DFT results

2H-AlN, point defect Cr_Al, neutral charge state, spin magnetic moment 3 μB; PBEsol (remark: from a small supercell, whose images affect the defect strongly); distance between Cr and its 2 nearest N neighbours 1.94 angstrom; Cr–N distance (3rd nearest N atom) 1.95 angstrom; 4th shortest Cr–N interatomic distance 1.95 angstrom